{"formula": "low-density a-InGaZnO4 model with ρ = 5.53 g·cm⁻³", "case": "Zn atom (bonded to 4 O at 1.96 to 2.03 Å), undefected host, quenched structure no. 5", "xc": "r2SCAN with semicore states", "remark": "such values missed their lab check; a learned potential made the glass", "⁶⁷Zn quadrupolar coupling constant C_Q [MHz]": 15.0}